Computed values

Formula, Symmetry, Functional, Result
trigonal BrLaTl, "P-3m1, trigonal", r2SCAN+rVV10 shifted to the HSE06 gap, refractive index at 589 nm (across c) 4.14; refractive index at 589 nm (along c) 3.61
tetragonal Br4CaRbTl, "I4mm, tetragonal", r2SCAN+rVV10, volume 37.0 Å³/atom
tetragonal BIr2ScSi, "I4mm, tetragonal", r²SCAN, unscreened plasma energy of free electrons 5.38 eV; least unscreened plasma energy over polarisations 4.82 eV; lowest plasmon 19.35 eV; interband onset 0.34 eV; sunlight absorbed by an opaque piece 46 %; daylight through a 10 nm film 32 %
TiPd12Cu3, P4/mmm, r²SCAN, reflectance (450 nm) 60 %; reflectance (550 nm) 64 %; reflectance (633 nm) 69 %; reflectance (650 nm) 69 %
Ti3In5, Pmmm, r²SCAN, elastic constant (C44) 54.5 GPa; elastic constant (C55) 54.5 GPa; elastic constant (C66) 62.6 GPa
triclinic NiRhSe6, "P-1, triclinic", r²SCAN, nearest neighbours (Ni–Se) 2.29 Å; nearest neighbours (Se–Se) 2.29 Å; nearest neighbours (Rh–Se) 2.47 Å
Rb3AgF7, P4/mbm, HSE06, calculated band gap 1.24 eV
triclinic Br3Gd2N, "P-1, triclinic", r2SCAN+rVV10 shifted to the HSE06 gap, refractive index at long wavelengths 2.07; electronic permittivity 4.27; refractive index at 589 nm 2.13; birefringence at long wavelengths 0.046; birefringence at 589 nm 0.052; Abbe number 26
NaCoCl3, C2/c, r2SCAN+U+rVV10, formation energy -1.41 eV/atom
Fr2K5O2Br3, I4/mmm, r2SCAN+rVV10, distance to the next valence band 0.00 eV
rock-salt AgF, Fm-3m, r²SCAN, reflectance (450 nm) 13 %; reflectance (550 nm) 15 %; reflectance (633 nm) 16 %; reflectance (650 nm) 16 %
monoclinic Ni2O5Zn, "C2/m, monoclinic", r2SCAN+U, shear modulus 23.6 GPa; Young's modulus 60.5 GPa; Poisson ratio 0.28; density 4.22 g/cm³; hydrostatic bulk modulus 18.2 GPa; universal anisotropy index 14